formula	case	theory	result
BaPbSn2F8 (barium lead tin fluoride)	neutral F vacancy (V_F) (site 3 of 4) in a sheet, 24-atom supercell	PBEsol	calculated maximum bandgap in the neighbourhood of the Fermi energy 2.479 eV; calculated E_gap (HOMO-LUMO) 0.225 eV
intermetallic HfIr3	(111)-oriented film, around 9 angstroms thick, outermost hafnium swapped out for tantalum	revPBE	average DOS within approximately ±0.2 eV of the Fermi level 1.019 states/eV per atom